DFT results

According to optB88-vdW on rev-vdW-DF2 geometries, an ordered monolayer of the thiol C6HF5S (R-SH → RS* + ½ H2, R = pentafluorophenyl) on bare Ta(110) surface (remark: this kind of calculation missed its lab check; at one density or more, a packing with broken molecules is lower, so the layer may not last; at one density or more, a ring has leant over, and binds through its carbons) has a packing density with the lowest energy per molecule (out of 3.26, 3.72 and 4.35) of 3.26 molecules/nm².